First-principles data

the Wannier-Mott model (on r²SCAN's masses and permittivity) run on olivine-type Mg₂SiS₄ (remark: by the Wannier-Mott model) finished: calculated exciton binding energy Eb accounted for in the optical band gap = 0.20 eV
DFT (r2SCAN) run on half-Heusler HfPtSn finished: net magnetic moment μ = 0.00 μ_B/atom
DFT (PBE) run on orthorhombic Rb₂LiAlSb₂ (Ibam, no. 72) finished: net magnetic moment μ = 0.00 μ_B/atom
r²SCAN+U+rVV10 run on monoclinic Mn₄NBr₅ (C2/m, no. 12) finished: net magnetic moment μ = 0.00 μ_B/atom